Formula; Theory; Result
Mg(101̄0)/MnTe(101̄0) stack, coincidence cell 3; r²SCAN+rVV10; "shortest interatomic distance across the interface 2.81 angstrom; dipole-induced potential shift at the interface -0.744 eV"
Fm-3m Au(111) on Fm-3m Cs2PtCl6(111), fit 2; r²SCAN+rVV10; "shortest interatomic distance across the interface 3.07 angstrom; dipole-induced potential shift at the interface 0.592 eV"
LaSeF(101̄0)/Si(100) stack, coincidence cell 2; r²SCAN+rVV10; "shortest interatomic distance across the interface 1.79 angstrom; dipole-induced potential shift at the interface -1.14 eV"
AgGaTe₂(101)/BiPO₄(101̄0) stack; r²SCAN+rVV10; shortest interatomic distance across the interface 1.92 angstrom
Ni₃Ge(100)/Ca₃Ti₂O₇(100) stack; r²SCAN+rVV10; "shortest interatomic distance across the interface 1.92 angstrom; dipole-induced potential shift at the interface 2.98 eV"
Y₃Ge₅(011)/GaAs(100) stack; r²SCAN+rVV10; "shortest interatomic distance across the interface 2.63 angstrom; dipole-induced potential shift at the interface -1.66 eV"
Ag(111)/Ba₃As₂O₈(0001) stack; r²SCAN+rVV10; "shortest interatomic distance across the interface 3.08 angstrom; dipole-induced potential shift at the interface 1.90 eV"
Hf(101̄0)/Ba₂TiO₄(010) stack; r²SCAN+rVV10; "shortest interatomic distance across the interface 2.00 angstrom; dipole-induced potential shift at the interface 3.40 eV"
P63/mmc Ru(0001) on Pnma Sr2Si(010); r²SCAN+rVV10; "shortest interatomic distance across the interface 2.45 angstrom; dipole-induced potential shift at the interface 2.86 eV"
Mg(0001)/Na₂Se(111) stack; r²SCAN+rVV10; "shortest interatomic distance across the interface 2.71 angstrom; dipole-induced potential shift at the interface 1.26 eV"
Cu(111)/NdNbO₄(010) stack; r²SCAN+rVV10; "shortest interatomic distance across the interface 2.09 angstrom; dipole-induced potential shift at the interface 1.07 eV"
P213 PtAl(100) on P2/c InNbO4(11-1); r²SCAN+rVV10; "shortest interatomic distance across the interface 1.77 angstrom; dipole-induced potential shift at the interface -0.613 eV"
FePd(001)/Ga₂AsP(001) [zincblende (100)] stack; r²SCAN+rVV10; "shortest interatomic distance across the interface 2.53 angstrom; dipole-induced potential shift at the interface -0.263 eV"
R32 Ni3S2(21-31) on R-3m SrZrN2(10-14); r²SCAN+rVV10; "shortest interatomic distance across the interface 2.73 angstrom; dipole-induced potential shift at the interface 2.04 eV"
PdCoO₂(011̄2)/Bi₂O₃(010) stack; r²SCAN+rVV10; "shortest interatomic distance across the interface 1.99 angstrom; dipole-induced potential shift at the interface 1.20 eV"
SrF₂(111)/SiO₂(001) [I4̄2d] stack; r²SCAN+rVV10; shortest interatomic distance across the interface 1.62 angstrom
hexagonal YSi₂(101̄0)/BaSiO₃(001) stack; r²SCAN+rVV10; "shortest interatomic distance across the interface 1.88 angstrom; dipole-induced potential shift at the interface 2.70 eV"
Hf₂Ge(211)/RbYS₂(0001) stack; r²SCAN+rVV10; "shortest interatomic distance across the interface 3.78 angstrom; dipole-induced potential shift at the interface 2.34 eV"
Fm-3m Pd(100) on Fm-3m SrS(100); r²SCAN+rVV10; "shortest interatomic distance across the interface 2.57 angstrom; dipole-induced potential shift at the interface 2.33 eV"
TiN(100)/YCuO₂(112̄2) stack; r²SCAN+rVV10; "shortest interatomic distance across the interface 2.01 angstrom; dipole-induced potential shift at the interface 0.842 eV"
AuSn₄(001)/BaAu₂P₄(011) stack; r²SCAN+rVV10; "shortest interatomic distance across the interface 2.56 angstrom; dipole-induced potential shift at the interface -0.517 eV"
ZrPtGe(100)/CaO(100) stack; r²SCAN+rVV10; "shortest interatomic distance across the interface 2.14 angstrom; dipole-induced potential shift at the interface 3.02 eV"
TiO(001)/BiTaO₄(010) stack; r²SCAN+rVV10; "shortest interatomic distance across the interface 1.75 angstrom; dipole-induced potential shift at the interface 0.223 eV"
NiAl(110)/Ti₃Se₄(101̄0) stack; r²SCAN+rVV10; "shortest interatomic distance across the interface 2.37 angstrom; Φ(NiAl) − Φ(Ti₃Se₄) 1.29 eV"
BiPO₄(101̄0)/CdZnTe₂(100) [zincblende (110)] stack; r²SCAN+rVV10; shortest interatomic distance across the interface 2.29 angstrom
Fm-3m Pt(111) on I-42d SiO2(001), fit 4; r²SCAN+rVV10; shortest interatomic distance across the interface 2.01 angstrom
Tl(101̄1)/monoclinic ZrO₂(111̄) stack; r²SCAN+rVV10; "shortest interatomic distance across the interface 2.67 angstrom; dipole-induced potential shift at the interface -0.217 eV"
Pd₃Te₂(010)/Ba₄As₂O(001) stack; r²SCAN+rVV10; shortest interatomic distance across the interface 2.41 angstrom
AuSn(101̄0)/ZnSnP₂(101) stack; r²SCAN+rVV10; "shortest interatomic distance across the interface 2.52 angstrom; dipole-induced potential shift at the interface -0.307 eV"
Im-3m Nb(110) on I41/amd HfSiO4(110); r²SCAN+rVV10; "shortest interatomic distance across the interface 2.29 angstrom; dipole-induced potential shift at the interface 0.518 eV"
Nb(100)/NaMgF₃(101) stack; r²SCAN+rVV10; "shortest interatomic distance across the interface 2.25 angstrom; dipole-induced potential shift at the interface 1.13 eV"
I4/mcm Mo5Si3(110) on F-43m AlP(110); r²SCAN+rVV10; "shortest interatomic distance across the interface 2.28 angstrom; dipole-induced potential shift at the interface -0.0323 eV"